According to vdW-DF2, Ni_{Pt} in Ru-Pt compound Ru₆Pt (space group P3̄m1) (dopant: Ni, 12.5%) has a DOS within ~0.4 eV of E_F of 0.935 states/eV per atom.
At the GGA-PBEsol level, Fe3Ir (space group R-3m) shows a DOS within ~0.4 eV of E_F of 0.871 states/eV per atom, an electron spin polarization in an energy window around E_F of -2.20 % and a highest spin magnetic moment among all atomic sites of 2.661 μ_B.
At the SG4 level, a neutral Te vacancy (site 1 of 2) in Sc5Te2 (space group Cmcm) (28-atom cell) shows a DOS within ~0.4 eV of E_F of 1.089 states/eV per atom.
According to HSE, H_{N} (site 4 of 4) in Hf₃Ti₄N₇ (hafnium titanium nitride) (space group R3̄m) (dopant: H, 4.76%) (remark: doubtful: the cells may differ in a second way, such as a distortion that only some of them made, so their differences needn't come from the stated change) has a DOS within ~0.4 eV of E_F of 0.261 states/eV per atom.
According to r2SCAN+rVV10, Ti_{Mn} (5-fold site) in Mn₃N₂ (manganese nitride) (space group P4/mmm) (sublattice concentration 1/24) has a DOS within ~0.4 eV of E_F of 0.351 states/eV per atom, an electron spin polarization in an energy window around E_F of -7.99 %, a total spin moment m_s of the cell of 3.11 μ_B and a highest spin magnetic moment among all atomic sites of 3.575 μ_B.
According to GGA-PBEsol, V_{Hf}× (next to 2 S and 4 Se) in a sheet of Hf₂TaSSe₅ (cell size N_atoms = 27) (remark: doubtful) has a DOS within ~0.4 eV of E_F of 0.271 states/eV per atom.
At the AM05 level, the Pt-Ag compound Pt₃Ag₅ (space group P4/mmm) shows a DOS within ~0.4 eV of E_F of 0.738 states/eV per atom.
At the r2SCAN+SOC level, V_{Ag}× (site 2 of 3) in Au₆Ag₅Ge (gold silver germanide) (space group Immm) (cell size N_atoms = 36) shows a DOS within ~0.4 eV of E_F of 0.305 states/eV per atom.
At the r2SCAN+D3(BJ)-ATM level, the Y-Zn-Al compound Y₃Zn₂Al₃ (space group Cmcm) shows a DOS within ~0.4 eV of E_F of 0.627 states/eV per atom.
At the r2SCAN+SOC level, Ca4Sn2N (space group I41/amd) shows a DOS within ~0.4 eV of E_F of 0.450 states/eV per atom.
At the r2SCAN-L level, Cᵢ× in Hf-Pt-Pd compound Hf₂Pt₉Pd (space group P4/mmm) (cell size N_atoms = 24) (remark: doubtful) shows a DOS within ~0.4 eV of E_F of 0.540 states/eV per atom.
At the AM05 level, V_{Ag}× (site 1 of 2) in Au-Ag-Al compound Au₄Ag₃Al (space group P4/mmm) (cell size N_atoms = 32) shows a DOS within ~0.4 eV of E_F of 0.290 states/eV per atom.
At the LDA level, Si_{Ge} in Sc₃GeTe₂ (space group C2/c) (sublattice concentration 1/6) shows a DOS within ~0.4 eV of E_F of 0.420 states/eV per atom.
At the GGA-PBEsol level, BaFeRhP2 (space group I-4m2) shows a DOS within ~0.4 eV of E_F of 0.502 states/eV per atom, a G_H of 59.48 GPa, a polycrystalline Young's modulus (Hill) of 148.8 GPa, an elastic modulus C11 of 209.2 GPa, an elastic modulus C12 of 77.47 GPa and an elastic modulus C13 of 57.21 GPa.
According to OFR2, V_{Se}× (4-fold site) in Co₉Se₈ (cobalt selenide) (space group I4/mmm) (cell size N_atoms = 34) has a DOS within ~0.4 eV of E_F of 0.658 states/eV per atom, an electron spin polarization in an energy window around E_F of -7.33 %, a total spin moment m_s of the cell of 2.636 μ_B and a highest spin magnetic moment among all atomic sites of 1.485 μ_B.
According to GGA-PBEsol, Y_{Eu} in Eu-Pt-In compound EuPt₄In (space group F4̄3m) (sublattice concentration 1/4) has a DOS within ~0.4 eV of E_F of 1.214 states/eV per atom, an electron spin polarization in an energy window around E_F of 65.78 %, a total spin moment m_s of the cell of 19.76 μ_B and a highest spin magnetic moment among all atomic sites of 6.609 μ_B.
According to HSE, a neutral Au-on-Mg antisite in Mg2Au2Ag (space group P4/mbm) (30-atom cell) has a DOS within ~0.4 eV of E_F of 0.256 states/eV per atom.
At the r²SCAN level, Ru_{Mn} in Mn-Ga compound MnGa₄ (space group R3̄m) (sublattice concentration 1/6) shows a DOS within ~0.4 eV of E_F of 0.291 states/eV per atom, an electron spin polarization in an energy window around E_F of 8.68 %, a total spin moment m_s of the cell of 0.298 μ_B and a highest spin magnetic moment among all atomic sites of 2.188 μ_B.
According to r²SCAN, Hg_{Ga} in Li-Rh-Al-Ga compound Li₈Rh₄AlGa₃ (space group P4̄3m) (sublattice concentration 1/6) has a DOS within ~0.4 eV of E_F of 0.312 states/eV per atom.
At the GGA-PBEsol level, Ti_{Sb}× in Ti₄N₂PSb (space group P6̄m2) (cell size N_atoms = 32) shows a DOS within ~0.4 eV of E_F of 0.554 states/eV per atom.
At the HSE level, TaTi₃C₄ (tantalum titanium carbide) (space group Pm3̄m) shows a DOS within ~0.4 eV of E_F of 0.194 states/eV per atom.
At the LDA level, In_{Pd} in Ti-Pd compound TiPd₂ (space group I4/mmm) (sublattice concentration 1/18) shows a DOS within ~0.4 eV of E_F of 0.606 states/eV per atom.
At the r²SCAN level, La_{Au}× (site 1 of 3) in La₂Au₄GaSi₃ (lanthanum gold gallium silicide) (space group P4̄m2) (cell size N_atoms = 30) shows a DOS within ~0.4 eV of E_F of 0.349 states/eV per atom.
At the GGA-PBEsol level, Hg substituting for Al (next to 8 Al and 3 Mn) in gamma2-Mn5Al8 (space group R3m) (1 in 16) (remark: doubtful) shows a DOS within ~0.4 eV of E_F of 0.664 states/eV per atom, an electron spin polarization in an energy window around E_F of -14.06 %, a total spin moment m_s of the cell of 4.565 μ_B and a highest spin magnetic moment among all atomic sites of 1.855 μ_B.
According to MS-PBEl, NaInGe (space group F-43m) has a DOS within ~0.4 eV of E_F of 0.094 states/eV per atom.
At the LDA level, V_{Ge}× (site 3 of 7) in SnGe₁₃ (tin germanide) (space group Imm2) (cell size N_atoms = 28) (remark: doubtful: a label or description may not fit the structure that was computed) shows a DOS within ~0.4 eV of E_F of 0.230 states/eV per atom.
According to SCAN, Pd₄Bi₄TeSe₃ (space group R3) has a DOS within ~0.4 eV of E_F of 0.407 states/eV per atom.
According to GGA-PBEsol, Pd_{Zn}× in Ti-Pd-Zn-Al compound TiPdZnAl (space group F4̄3m) (cell size N_atoms = 32) has a DOS within ~0.4 eV of E_F of 0.550 states/eV per atom.
At the HSE level, In_{Mg} in Mg-Ta-Pd compound MgTaPd₆ (space group P4/mmm) (sublattice concentration 1/4) shows a DOS within ~0.4 eV of E_F of 0.188 states/eV per atom.
At the GGA-PBEsol level, Co_{In} in NaCl-type InAs (sublattice concentration 1/27) (remark: doubtful) shows a DOS within ~0.4 eV of E_F of 0.489 states/eV per atom.
At the HISS level, Hᵢ× in Nb₃C₂ (niobium carbide) (space group R3̄c) (cell size N_atoms = 40) shows a DOS within ~0.4 eV of E_F of 0.343 states/eV per atom.
At the r²SCAN level, Ni substituting for Co (site 2 of 3) in Co5Al4Ge (space group P4/mmm) (1 in 20) (remark: doubtful) shows a DOS within ~0.4 eV of E_F of 0.325 states/eV per atom, an electron spin polarization in an energy window around E_F of 37.96 %, a total spin moment m_s of the cell of 7.765 μ_B and a highest spin magnetic moment among all atomic sites of 0.801 μ_B.